Computed values

neutral Mo atom interacting with a neutral Cs atom in vacuum, lowest electronic state found, relative to the separate atoms
functional: scalar-relativistic ωB97M-V
remark: not checked against measurements
interatomic potential energy U(r) at r = 0.35 Å: 8729.0 eV
interatomic potential energy U(r) at r = 0.4 Å: 6014.2 eV
interatomic potential energy U(r) at r = 0.45 Å: 4336.7 eV
interatomic potential energy U(r) at r = 0.5 Å: 3225.1 eV
interatomic potential energy U(r) at r = 0.6 Å: 1848.9 eV
interatomic potential energy U(r) at r = 0.7 Å: 1074.1 eV

an isolated pair of neutral Co and Rb atoms, lowest electronic state found, relative to the separate atoms
functional: scalar-relativistic ωB97M-V
remark: not checked against measurements
interatomic potential energy U(r) at r = 0.6 Å: 906.1 eV
interatomic potential energy U(r) at r = 0.7 Å: 529.9 eV
interatomic potential energy U(r) at r = 0.8 Å: 301.2 eV
interatomic potential energy U(r) at r = 0.9 Å: 175.2 eV
interatomic potential energy U(r) at r = 1 Å: 105.7 eV
interatomic potential energy U(r) at r = 1.1 Å: 65.65 eV

neutral Sc atom interacting with a neutral Rb atom in vacuum, lowest electronic state found, relative to the separate atoms
functional: scalar-relativistic Hartree-Fock
remark: not checked against measurements
interatomic potential energy U(r) at r = 0.6 Å: 798.3 eV
interatomic potential energy U(r) at r = 0.7 Å: 502.6 eV
interatomic potential energy U(r) at r = 0.8 Å: 326.9 eV
interatomic potential energy U(r) at r = 0.9 Å: 214.4 eV
interatomic potential energy U(r) at r = 1 Å: 143.5 eV
interatomic potential energy U(r) at r = 1.1 Å: 98.62 eV

neutral Cl atom interacting with a neutral Sc atom in vacuum, lowest electronic state found, relative to the separate atoms
functional: scalar-relativistic LDA
remark: not checked against measurements
interatomic potential energy U(r) at r = 1 Å: 74.78 eV
interatomic potential energy U(r) at r = 1.1 Å: 49.06 eV
interatomic potential energy U(r) at r = 1.2 Å: 32.31 eV
interatomic potential energy U(r) at r = 1.3 Å: 19.79 eV
interatomic potential energy U(r) at r = 1.4 Å: 11.21 eV
interatomic potential energy U(r) at r = 1.5 Å: 5.255 eV